- bare W(110), reaction Ru(dmbd)(CO)3 → Ru(dmbd)(CO)2* + CO* (Ru(dmbd)(CO)3 = tricarbonyl(2,3-dimethylbutadiene)ruthenium), 1.13 nm² cell, gas at 10 Pa: transition-state theory on r2SCAN+rVV10 (remark: this method missed its lab check on sticking probabilities) log10 of the prefactor of the reaction from the adsorbed state in s⁻¹ at 250 °C 13.0, log10 of the rate constant from the adsorbed state in s⁻¹ at 250 °C 9.7
- clean Cu(111), reaction Ru(tmm)(CO)3 → Ru(tmm)(CO)2* + CO* (Ru(tmm)(CO)3 = tricarbonyl(trimethylenemethane)ruthenium) at a full inhibitor layer of diethyl sulfide (bound by Et2S → C4H9S* + ½ H2; 2.7 per nm²), 1.48 nm² cell, gas at 10 Pa: transition-state theory on r2SCAN+rVV10 (remark: not checked against measurements; the inhibitors move aside, over an unknown barrier; the top may be a constrained point on the way into the layer; with estimated vibrations) log10 of the prefactor of the reaction from the adsorbed state in s⁻¹ at 250 °C 13.0, log10 of the rate constant from the adsorbed state in s⁻¹ at 250 °C 5.7
- clean Ru(0001), reaction [C4H9S]* + HfCp(NMe2)3 → NMe2* + [C4H9S]Hf(C5H5)(NMe2)2 (HfCp(NMe2)3 = (cyclopentadienyl)tris(dimethylamido)hafnium) at a full inhibitor layer of butanethiol (bound by BuSH → C4H9S* + ½ H2; 5.7 per nm²), less one molecule per cell,, 1.57 nm² cell, gas at 10 Pa: transition-state theory on r2SCAN+rVV10 (remark: not checked against measurements; from a constrained structure, not a true saddle; with estimated vibrations) log10 of the prefactor of the reaction from the adsorbed state in s⁻¹ at 250 °C 8.4, log10 of the rate constant from the adsorbed state in s⁻¹ at 250 °C -38.5
- non-crystalline Si₃N₄ with 4.3 surface NH₂ and 4.3 surface NH per square nanometer, reaction N-H* + Ru(tmm)(CO)3 → N-Ru(CO)3(tmm·H)* (Ru(tmm)(CO)3 = tricarbonyl(trimethylenemethane)ruthenium) at a full inhibitor layer of 1,2,4-triazole (bound by triazole + NH2* → C2H2N3* + NH3; 3.4 per nm²), less one molecule per cell,, 1.16 nm² cell, gas at 10 Pa: transition-state theory on r2SCAN+rVV10 (remark: not checked against measurements; its edge-sharing tetrahedra may be unusually reactive; one patch of a glass that a learned potential made; the slab has a lower form; with estimated vibrations) log10 of the prefactor of the reaction from the adsorbed state in s⁻¹ at 250 °C 13.2, log10 of the rate constant from the adsorbed state in s⁻¹ at 250 °C -4.4
- pristine TiN(100), reaction Ru(PhEt)(Et-chd) → Ru(PhEt)* + Et-chd* (Ru(PhEt)(Et-chd) = (1-ethyl-1,4-cyclohexadiene)(ethylbenzene)ruthenium) at a full inhibitor layer of butylphosphonic acid (bound by BuPO3H2 → PC4H10O3* + ½ H2; 5.6 per nm²), less one molecule per cell,, 1.78 nm² cell, gas at 10 Pa: transition-state theory on r2SCAN+rVV10 (remark: not checked against measurements; a surface atom is drawn up, over an unknown barrier; from a constrained structure, not a true saddle; its electronic state is in doubt; with estimated vibrations) log10 of the prefactor of the reaction from the adsorbed state in s⁻¹ at 250 °C 13.9, log10 of the rate constant from the adsorbed state in s⁻¹ at 250 °C -67.8
- amorphous HfO2 with 6.7 OH per nm², reaction SnCl4 → SnCl3* + Cl*, 1.19 nm² cell, gas at 10 Pa: transition-state theory on r2SCAN+rVV10 (remark: this method missed its lab check on sticking probabilities; one patch of a glass that a learned potential made) log10 of the prefactor of the reaction from the adsorbed state in s⁻¹ at 250 °C 12.3, log10 of the rate constant from the adsorbed state in s⁻¹ at 250 °C 3.9
- (0001) surface of wurtzite CoO bearing 5.7 bridging OH groups per square nanometre, representing cobalt native oxide, reaction OH* + H2 → H* + H2O, 1.40 nm² cell, gas at 10 Pa: transition-state theory on r2SCAN+rVV10 (remark: this method missed its lab check on barriers; with estimated vibrations) log10 of the prefactor of the reaction from the adsorbed state in s⁻¹ at 250 °C 12.0, log10 of the rate constant from the adsorbed state in s⁻¹ at 250 °C 8.2
- amorphous SiO₂ with 4.1 OH/nm², reaction SiMe2(nBu)(NMe2) → SiC8H21N(H)* (in which the surface's O-H bond parts, with what it took from the surface in brackets; SiMe2(nBu)(NMe2) = butyl(dimethylamino)dimethylsilane), 1.45 nm² cell, gas at 10 Pa: transition-state theory on r2SCAN+rVV10 (remark: this method missed its lab check on sticking probabilities; one patch of a glass that a learned potential made; the saddle may be that of another motion; the slab has a lower form) log10 of the prefactor of the reaction from the adsorbed state in s⁻¹ at 250 °C 13.3, log10 of the rate constant from the adsorbed state in s⁻¹ at 250 °C 9.1
- amorphous Al₂O₃ with 7.2 OH/nm², reaction SiMe2(C2H4CF3)(NMe2) → SiMe2(C2H4CF3)* + NMe2* (SiMe2(C2H4CF3)(NMe2) = (dimethylamino)dimethyl(3,3,3-trifluoropropyl)silane), 1.11 nm² cell, gas at 10 Pa: transition-state theory on r2SCAN+rVV10 (remark: this method missed its lab check on sticking probabilities; crowded by its periodic images; one patch of a glass that a learned potential made; other bonds change too; the slab has a lower form; with estimated vibrations) log10 of the prefactor of the reaction from the adsorbed state in s⁻¹ at 250 °C 11.5, log10 of the rate constant from the adsorbed state in s⁻¹ at 250 °C -3.4
- clean Mo(110), reaction Hf(NMe2)4 → Hf(NMe2)3* + NMe2* (Hf(NMe2)4 = tetrakis(dimethylamido)hafnium) at a full inhibitor layer of acetylacetone (enol) (bound by Hacac → C5H7O2* + ½ H2; 3.3 per nm²), 1.54 nm² cell, gas at 10 Pa: transition-state theory on r2SCAN+rVV10 (remark: not checked against measurements; from a constrained structure, not a true saddle; the inhibitors move aside, over an unknown barrier; with estimated vibrations) log10 of the prefactor of the reaction from the adsorbed state in s⁻¹ at 250 °C 9.0, log10 of the rate constant from the adsorbed state in s⁻¹ at 250 °C -36.0
- a-Si₂N₂O with mixed termination (1.7 NH₂ + 3.4 OH + 3.4 NH per nm²), reaction N-H* + HfCl4 → N-HfCl3* + HCl, 1.18 nm² cell, gas at 10 Pa: transition-state theory on r2SCAN+rVV10 (remark: this method missed its lab check on sticking probabilities; a lower path may exist; includes a surface proton's move; its edge-sharing tetrahedra may be unusually reactive; one patch of a glass that a learned potential made; the slab has a lower form; with estimated vibrations) log10 of the prefactor of the reaction from the adsorbed state in s⁻¹ at 250 °C 12.5, log10 of the rate constant from the adsorbed state in s⁻¹ at 250 °C -2.6
- dimerized Si(100)-(2×1) surface saturated with one H atom per dimer atom, reaction Mo(MeCp)(CO)2(NO) → Mo(CO)2(NO)* + MeCp* (opening one of the surface's Si-Si bonds; Mo(MeCp)(CO)2(NO) = dicarbonyl(methylcyclopentadienyl)(nitrosyl)molybdenum), 1.18 nm² cell, gas at 10 Pa: transition-state theory on r2SCAN+rVV10 (remark: this method missed its lab check on sticking probabilities; a lower path may exist; with estimated vibrations) log10 of the prefactor of the reaction from the adsorbed state in s⁻¹ at 250 °C 12.7, log10 of the rate constant from the adsorbed state in s⁻¹ at 250 °C -14.5
- amorphous MoO₃ with an OH density of 4.1 nm⁻², as a model of native Mo oxide, reaction [C4H9O3P]H* + HfCl4 → [C4H9O3P]HfCl3* + HCl at a full inhibitor layer of butylphosphonic acid (bound by BuPO3H2 + OH* → PC4H10O3* + H2O; 3.4 per nm²), less one molecule per cell,, 1.46 nm² cell, gas at 10 Pa: transition-state theory on r2SCAN+rVV10 (remark: not checked against measurements; a structure isn't fully relaxed; from a constrained structure, not a true saddle; one patch of a glass that a learned potential made; the reference layer relaxed to a lower form; with estimated vibrations) log10 of the prefactor of the reaction from the adsorbed state in s⁻¹ at 250 °C 13.1, log10 of the rate constant from the adsorbed state in s⁻¹ at 250 °C 7.3
- Cu₂O(100) model of the Cu native oxide, with 5.6 bridging OH sites per nm², reaction [C6H6N]* + Hf(NMe2)4 → NMe2* + [C6H6N]Hf(NMe2)3 (Hf(NMe2)4 = tetrakis(dimethylamido)hafnium) at a full inhibitor layer of aniline (bound by aniline + OH* → C6H6N* + H2O; 4.2 per nm²), less one molecule per cell,, 1.43 nm² cell, gas at 10 Pa: transition-state theory on r2SCAN+rVV10 (remark: not checked against measurements; a higher saddle may lie on the way; an unconfirmed saddle; with estimated vibrations) log10 of the prefactor of the reaction from the adsorbed state in s⁻¹ at 250 °C 8.8, log10 of the rate constant from the adsorbed state in s⁻¹ at 250 °C -16.2
- amorphous Ta2O5 with 4.7 OH per nm², reaction HfCp(OMe)3 → HfC8H14O3(H)* (in which the surface's O-H bond parts, with what it took from the surface in brackets; HfCp(OMe)3 = (cyclopentadienyl)trimethoxohafnium), 1.27 nm² cell, gas at 10 Pa: transition-state theory on r2SCAN+rVV10 (remark: this method missed its lab check on sticking probabilities; from a constrained structure, not a true saddle; includes a rearrangement of the surface; one patch of a glass that a learned potential made; the slab has a lower form; with estimated vibrations) log10 of the prefactor of the reaction from the adsorbed state in s⁻¹ at 250 °C 14.2, log10 of the rate constant from the adsorbed state in s⁻¹ at 250 °C 12.5